Calculated properties

Within HSE06 hybrid DFT, a pair made of a substitutional lithium impurity at the magnesium site and a substitutional scandium impurity at the magnesium site in MgO (charge +1, spin 1/2, about Cs symmetry, nucleus: Mg with 6 O at 2.01 to 2.21 Å, 2.21 Å from the atom with the most spin) (remark: HSE06, which gave the structure, may spread the hole too far; the isotropic part lacks core polarization) is found to have an isotropic part of the ²⁵Mg hyperfine tensor of 6.37 MHz and an axial component b of the ²⁵Mg hyperfine tensor (A_∥ = A_iso + 2b) of -0.61 MHz.
Within HSE06 hybrid DFT, a pair made of a substitutional magnesium impurity at the aluminum site and a substitutional yttrium impurity at the aluminum site in α-Al2O3 [R-3c] (charge +1, spin 1, about C1 symmetry, nucleus: Mg with 5 O at 1.88 to 2.41 Å, part of the defect, 2.51 Å from the atom with the most spin) (remark: the isotropic part lacks core polarization) is found to have an isotropic part of the ²⁵Mg hyperfine tensor of 2.25 MHz and an axial component b of the ²⁵Mg hyperfine tensor (A_∥ = A_iso + 2b) of -0.10 MHz.
Within HSE06 hybrid DFT, a pair made of a substitutional magnesium impurity at the indium site and phosphorus on the indium site in InP (charge 0, spin 1/2, about C1 symmetry, nucleus: Mg with 4 P at 2.50 to 2.64 Å, part of the defect, 4.78 Å from the atom with the most spin) (remark: the isotropic part lacks core polarization) is found to have an isotropic part of the ²⁵Mg hyperfine tensor of 0.33 MHz and an axial component b of the ²⁵Mg hyperfine tensor (A_∥ = A_iso + 2b) of -0.03 MHz.
Within PBEsol on HSE06 geometries, Mg on Ga's site next to Zn on Ga's site in beta-Ga2O3 [C2/m] (charge 0, spin 1, on the Ga site with 4 O at a mean 1.84 Å and the Ga site with 6 O at a mean 2.00 Å, about C1 symmetry, nucleus: Mg with 6 O at 2.01 to 2.13 Å, part of the defect, 2.07 Å from the atom with the most spin) (remark: the ground state is unsure; the isotropic part lacks core polarization) is found to have an isotropic part of the ²⁵Mg hyperfine tensor of 1.05 MHz and an axial component b of the ²⁵Mg hyperfine tensor (A_∥ = A_iso + 2b) of -0.10 MHz.